{"compound": "Ti12RhGa3", "space_group": "P4/mmm", "method": "r2SCAN", "ρλ along the worst axis [×10⁻¹⁶ Ω m²]": 44.0}
{"compound": "K3S8Y3Zr", "space_group": "R-3m, #166", "method": "r2SCAN+rVV10", "n-type DOS effective mass [m0]": 0.79, "CB effective density of states at 300 K [per cm³]": 1.8e+19, "energy difference between the first and second conduction bands [eV]": 0.16, "effective mass of a hole (m*h) [m0]": 0.89, "mh* (DOS) [m0]": 2.0, "effective density of states for holes at T = 300 K [per cm³]": 7.3e+19}
{"compound": "CuPd2Sc4Zn", "space_group": "R-3m, #166", "method": "r2SCAN", "ħω_p (intraband, unscreened) [eV]": 4.69, "lowest unscreened intraband plasma energy over electric-field directions [eV]": 4.63, "lowest plasmon energy [eV]": 13.16, "plasmonic figure of merit −ε′/ε″ at 633 nm": 0.62, "total solar absorptance of an opaque surface [%]": 39, "luminous transmittance T_lum for a 10 nm thin film [%]": 58}
{"compound": "O5SiVZn", "space_group": "P-1, #2", "method": "r2SCAN+U", "K/μ": 1.96, "longitudinal sound velocity [km/s]": 7.24, "transverse sound velocity [km/s]": 3.99, "average speed of sound [km/s]": 4.44, "Debye temperature θD [K]": 598, "minimal lattice thermal conductivity (k_min) [W/mK]": 1.7}
{"compound": "CaBi2F11", "space_group": "Ibam", "method": "r2SCAN", "reflectance dip wavelength [nm]": 700, "minimum reflectance of the dip [%]": 2}
{"compound": "CHfRu", "space_group": "P-62m, #189", "method": "r2SCAN", "Re εr at 633 nm wavelength": 17, "Im(ε) at 633 nm": 17}
{"compound": "Ce2InNi2", "space_group": "P4/mbm, #127", "method": "r2SCAN", "electronic DOS at the Fermi energy [per eV per atom]": 1.32}
{"compound": "YAgGa2Al", "space_group": "I-4m2", "method": "r2SCAN", "imaginary part of the interband dielectric function at 3 eV": 14, "imaginary part of the interband dielectric function at 5 eV": 7.6}
{"compound": "CaYZnGa", "space_group": "F-43m", "method": "r2SCAN", "plasma energy [eV]": 4.18, "Fermi velocity vF (rms) [×10⁵ m/s]": 6.34, "interconnect figure of merit ρλ [×10⁻¹⁶ Ω m²]": 19.2}
{"compound": "C3S2Y6", "space_group": "C2/m, #12", "method": "r2SCAN", "remark": "metallic, and in good metals electrons carry most of the heat", "K/μ": 1.40, "longitudinal sound velocity [km/s]": 6.19, "transverse sound velocity [km/s]": 3.74, "average speed of sound [km/s]": 4.13, "Debye temperature θD [K]": 451, "minimal lattice thermal conductivity (k_min) [W/mK]": 1.0}
{"compound": "Br2O5Sc2Sr3", "space_group": "I4/mmm, #139", "method": "r2SCAN+rVV10", "electron effective mass m* [m0]": 0.84}
{"compound": "As2CaPd4", "space_group": "P42/mnm, #136", "method": "r2SCAN", "plasma energy [eV]": 3.66, "Fermi velocity vF (rms) [×10⁵ m/s]": 4.37, "interconnect figure of merit ρλ [×10⁻¹⁶ Ω m²]": 17.4, "ωp,min [eV]": 3.30, "max. plasma freq. [eV]": 4.30, "electrical resistivity times electron mean free path (ρ·λ) for transport along the best axis [×10⁻¹⁶ Ω m²]": 13.8}
{"compound": "As2Fe4Zr", "space_group": "P42/mnm, #136", "method": "r2SCAN", "EFG Vzz (Zr) [×10²¹ V/m²]": -1.18, "(Vxx − Vyy)/Vzz at the Zr site": 0.92, "Zr NQCC (absolute value) [MHz]": 5.01, "frequency of the uppermost Zr NQR line [MHz]": 1.34, "EFG Vzz (Fe) [×10²¹ V/m²]": 2.57, "(Vxx − Vyy)/Vzz at the Fe site": 0.76}
{"compound": "Au3Ba2In4Rh", "space_group": "P-4m2, #115", "method": "r2SCAN", "formation energy [eV atom⁻¹]": -0.59}
{"compound": "TlLaSnBr6", "space_group": "P-31c", "method": "r2SCAN shifted to the HSE06 gap+SOC", "direct absorption edge (α = 1 μm⁻¹) [eV]": 3.85, "direct absorption edge (α = 10 μm⁻¹) [eV]": 4.14, "linear absorption coefficient (direct transitions, 589 nm) [per μm]": 0.00}
{"compound": "CuGeScTe3", "space_group": "Cmcm, #63", "method": "r2SCAN+rVV10", "EFG Vzz (Cu) [×10²¹ V/m²]": 1.47, "(Vxx − Vyy)/Vzz at the Cu site": 0.07, "Cu NQCC (absolute value) [MHz]": 7.84, "frequency of the uppermost Cu NQR line [MHz]": 3.92, "EFG Vzz (Sc) [×10²¹ V/m²]": -1.29, "(Vxx − Vyy)/Vzz at the Sc site": 0.81}
{"compound": "Ba6NiPt", "space_group": "P-31c, #163", "method": "r2SCAN", "dNN(Ba–Ni) [Å]": 3.15, "dNN(Ba–Pt) [Å]": 3.16}
{"compound": "InLa12Ni5", "space_group": "Immm, #71", "method": "r2SCAN", "electronic DOS at the Fermi energy [per eV per atom]": 0.89}
{"compound": "RbNaMo3O10", "space_group": "Pnma", "method": "r2SCAN", "valence-band separation Ev1 − Ev2 [eV]": 0.00}
{"compound": "Ru6TaZr5", "space_group": "Immm, #71", "method": "r2SCAN", "remark": "metallic, and in good metals electrons carry most of the heat", "K/μ": 2.35, "longitudinal sound velocity [km/s]": 5.61, "transverse sound velocity [km/s]": 2.92, "average speed of sound [km/s]": 3.27, "Debye temperature θD [K]": 379, "minimal lattice thermal conductivity (k_min) [W/mK]": 0.96}
{"compound": "GeMn2MoN", "space_group": "P4/mmm, #123", "method": "r2SCAN", "PDOS(EF) of molybdenum 4d orbitals per eV per atom of Mo": 1.09, "PDOS(EF) of manganese 3d orbitals per eV per atom of Mn": 0.51, "PDOS(EF) of germanium 4s orbitals per eV per atom of Ge": 0.067, "PDOS(EF) of germanium 4p orbitals per eV per atom of Ge": 0.29, "PDOS(EF) of nitrogen 2p orbitals per eV per atom of N": 0.086}
{"compound": "Ir3K4RhSe8", "space_group": "R-3m, #166", "method": "r2SCAN", "average volume of potassium atoms by Bader partitioning [Å³]": 20.7, "average volume of rhodium atoms by Bader partitioning [Å³]": 16.7, "average volume of iridium atoms by Bader partitioning [Å³]": 18.8, "average volume of selenium atoms by Bader partitioning [Å³]": 26.3}
{"compound": "LaNiPdSb2", "space_group": "P4/nmm, #129", "method": "r2SCAN", "plasma energy [eV]": 3.46, "Fermi velocity vF (rms) [×10⁵ m/s]": 4.80, "interconnect figure of merit ρλ [×10⁻¹⁶ Ω m²]": 21.7, "ωp,min [eV]": 2.58, "max. plasma freq. [eV]": 3.82, "electrical resistivity times electron mean free path (ρ·λ) for transport along the best axis [×10⁻¹⁶ Ω m²]": 17.8}
{"compound": "Pm2O3", "space_group": "Ia-3", "method": "r2SCAN", "C11 [GPa]": 197, "C12 [GPa]": 108, "C44 [GPa]": 63.4}